Simulation summary

CeCl₃F [C2/m, monoclinic] by r²SCAN+rVV10 → electron effective mass for density of states calculations 33 m0, effective density of states for electrons at room temperature 4.7e+21 cm^-3, gap to the next-higher conduction band 0.01 eV, hole effective mass mh* 2.2 m0, density of states effective mass of holes 2.7 m0, effective DOS Nv (T = 300 K) 1.1e+20 cm^-3
CoGa₂S₄ [I4̄, tetragonal] by r²SCAN → electron effective mass for density of states calculations 3.8 m0, effective density of states for electrons at room temperature 1.9e+20 cm^-3, energy offset of the next same-spin conduction band 0.05 eV, hole effective mass mh* 3.4 m0, density of states effective mass of holes 6.3 m0, effective DOS Nv (T = 300 K) 4e+20 cm^-3
K₄La₃US₈ [R3̄m, rhombohedral] by r²SCAN+rVV10 → electron effective mass for density of states calculations 0.82 m0, effective density of states for electrons at room temperature 1.9e+19 cm^-3, energy offset of the next same-spin conduction band 0.03 eV, hole effective mass mh* 3.3 m0, density of states effective mass of holes 5.2 m0, effective DOS Nv (T = 300 K) 3e+20 cm^-3
AgSb₂F₁₁ [I4/mcm, tetragonal] by r²SCAN → electron effective mass for density of states calculations 0.59 m0, effective density of states for electrons at room temperature 1.1e+19 cm^-3, gap to the next-higher conduction band 1.52 eV, hole effective mass mh* 13 m0, density of states effective mass of holes 10 m0, effective DOS Nv (T = 300 K) 8.2e+20 cm^-3
AgGaSiSe4 [I-4] by r²SCAN+rVV10 → electron effective mass for density of states calculations 0.24 m0, effective density of states for electrons at room temperature 3e+18 cm^-3, gap to the next-higher conduction band 1.04 eV, hole effective mass mh* 1.6 m0, density of states effective mass of holes 5.8 m0, effective DOS Nv (T = 300 K) 3.5e+20 cm^-3
RbSrNpBr6 [P-31c] by r²SCAN+rVV10 → electron effective mass for density of states calculations 16 m0, effective density of states for electrons at room temperature 1.6e+21 cm^-3, energy offset of the next same-spin conduction band 0.00 eV, E_CBM(opposite spin) − E_CBM 0.78 eV, density of states effective mass of holes 11 m0, effective DOS Nv (T = 300 K) 8.6e+20 cm^-3
La₄N₂S₃ [C2/c, monoclinic] by r²SCAN → electron effective mass for density of states calculations 1.9 m0, effective density of states for electrons at room temperature 6.8e+19 cm^-3, gap to the next-higher conduction band 0.37 eV, hole effective mass mh* 2.3 m0, density of states effective mass of holes 5.0 m0, effective DOS Nv (T = 300 K) 2.8e+20 cm^-3
GaBr₂F [Pnna, orthorhombic] by r²SCAN+rVV10 → electron effective mass for density of states calculations 0.50 m0, effective density of states for electrons at room temperature 8.8e+18 cm^-3, gap to the next-higher conduction band 0.22 eV, hole effective mass mh* 2.6 m0, density of states effective mass of holes 3.0 m0, effective DOS Nv (T = 300 K) 1.3e+20 cm^-3
Li4AgCl5 [P3m1] by r²SCAN → electron effective mass for density of states calculations 0.82 m0, effective density of states for electrons at room temperature 1.9e+19 cm^-3, gap to the next-higher conduction band 0.66 eV, hole effective mass mh* 4.4 m0, density of states effective mass of holes 3.8 m0, effective DOS Nv (T = 300 K) 1.9e+20 cm^-3
KNaCdO₂ [C2/m, monoclinic] by r²SCAN → electron effective mass for density of states calculations 0.40 m0, effective density of states for electrons at room temperature 6.3e+18 cm^-3, gap to the next-higher conduction band 1.74 eV, hole effective mass mh* 2.9 m0, density of states effective mass of holes 5.7 m0, effective DOS Nv (T = 300 K) 3.4e+20 cm^-3
Rb₆Au₂Br₃Cl [C2/m, monoclinic] by r²SCAN+rVV10 → electron effective mass for density of states calculations 0.84 m0, effective density of states for electrons at room temperature 1.9e+19 cm^-3, gap to the next-higher conduction band 0.08 eV, hole effective mass mh* 5.1 m0, density of states effective mass of holes 10 m0, effective DOS Nv (T = 300 K) 7.9e+20 cm^-3
Rb₃Hg₂F₉ [P3̄m1, trigonal] by r²SCAN → electron effective mass for density of states calculations 2.0 m0, effective density of states for electrons at room temperature 7.3e+19 cm^-3, energy offset of the next same-spin conduction band 0.00 eV, hole effective mass mh* 2.6 m0, density of states effective mass of holes 4.3 m0, effective DOS Nv (T = 300 K) 2.2e+20 cm^-3
C₉H₁₄O₄S [P1̄, triclinic] by r²SCAN+rVV10 → electron effective mass for density of states calculations 8.8 m0, effective density of states for electrons at room temperature 6.6e+20 cm^-3, gap to the next-higher conduction band 0.02 eV, density of states effective mass of holes 20 m0, effective DOS Nv (T = 300 K) 2.2e+21 cm^-3, energy offset between the first and second valence bands 0.11 eV
C₈H₄FNO₂ [P2₁/c, monoclinic] by r²SCAN+rVV10 → electron effective mass for density of states calculations 13 m0, effective density of states for electrons at room temperature 1.2e+21 cm^-3, gap to the next-higher conduction band 0.00 eV, hole effective mass mh* 17 m0, density of states effective mass of holes 13 m0, effective DOS Nv (T = 300 K) 1.2e+21 cm^-3
KPr(SeO₄)₂ [P2₁/c, monoclinic] by r²SCAN → electron effective mass for density of states calculations 0.65 m0, effective density of states for electrons at room temperature 1.3e+19 cm^-3, gap to the next-higher conduction band 0.67 eV, hole effective mass mh* 13 m0, density of states effective mass of holes 8.9 m0, effective DOS Nv (T = 300 K) 6.7e+20 cm^-3
Li₄Sn₃S₈ [R3̄m, rhombohedral] by r²SCAN → electron effective mass for density of states calculations 0.74 m0, effective density of states for electrons at room temperature 1.6e+19 cm^-3, gap to the next-higher conduction band 0.00 eV, hole effective mass mh* 1.5 m0, density of states effective mass of holes 6.6 m0, effective DOS Nv (T = 300 K) 4.2e+20 cm^-3